Crystal; Symmetry; Theory; Spectral reflectance R(λ) at 450 nm [%]; Spectral reflectance R(λ) at 550 nm [%]; Spectral reflectance R(λ) at 633 nm [%]; Spectral reflectance R(λ) at 650 nm [%]
Zr2Ru5GaB2; P4/mbm; r2SCAN meta-GGA; 50; 46; 48; 48